| formula | symmetry | theory | Fröhlich α (electrons) | hole polaron coupling constant (Froehlich alpha) | mean longitudinal optical phonon energy [meV] |
|---|---|---|---|---|---|
| Cd(H₂PO₂)₂ | C2/c | r2SCAN+rVV10 and r2SCAN | 5.50 | 6.58 | 41 |